Simulation summary

Within GGA-PBEsol, the band of the Si-O stretch of O bonded to Hf and Si (mixed with the Hf-O stretch of O bonded to Hf and Si; one mode per cell) at the reacting site after the step O-H* + HfCl4 → O-HfCl3* + HCl on (0001) surface of β-Si₃N₄ bearing 6.0 OH and 6.0 NH per square nanometer (in-plane cell area of 1.5 nm²) (remark: not checked against measurements; the product may have lower forms) is found to have an IR intensity per cell from the dynamic dipole normal to the surface of 320 km/mol.